r2SCAN+rVV10 run on Q³ α-cristobalite SiO2(101) surface (4.9 SiOH nm⁻²), band of the O-H stretch of hydrogen-bonded OH bonded to Si (the highest in wavenumber of 3 such; one mode per cell) at the reacting site after the step O-H* + Si(nPr)(OMe)3 → O-Si(nPr)(OMe)2* + MeOH, 1.6 nm² supercell (remark: such values missed their lab check in r2SCAN+rVV10; the product may have lower forms; rough for a hydrogen-bonded group) finished: Morse-corrected vibrational frequency = 3426 cm⁻¹